Simulation summary

Formula; Symmetry; Functional; Result
ordered Cd0.5Zn0.5Te; P-4m2; PBE+D3(BJ); computed minimum vertical band gap 0.882 eV
AlBNP; P-6m2; r2SCAN+D3(BJ); volume 14.7 Å³ per atom